First-principles data

| crystal | case | functional | remark | mass-weighted displacement ΔQ between the charge states (+2/+1) [amu^½ Å] | largest displacement of an atom between the charge states (+2/+1) [Å] |
|---|---|---|---|---|---|
| 4H-SiC | phosphorus-on-carbon substitution paired with interstitial hydrogen, on the quasi-cubic site of C, net spin 0 μB at charge +2 and 1 μB at charge +1, in a metastable form at charge +1 | DD-r²SCAN | one charge is never the lowest (negative U); it has rearranged away from the named sites; the pair isn't bound at some charges | 1.32 | 0.47 |